Computed values

Crystal; Space group; System; Functional; Result; expt.
Fe₃C (triiron carbide); -; (100) thin film, thickness ≈ 8 Å, Os substituted for the outermost Fe; DFT (PBE); magnetization M 1.2 μB per atom; -
SnS2; Fd-3m; -; DFT (PBE); "lattice constant a 10.55 Å; density ρ 4.141 g/cc; mean distance to the closest neighbouring atom 2.604 Å; min. internuclear distance 2.604 Å"; SnS2 (P-3m1): density 4.5 g/cm³ (288 to 298 K)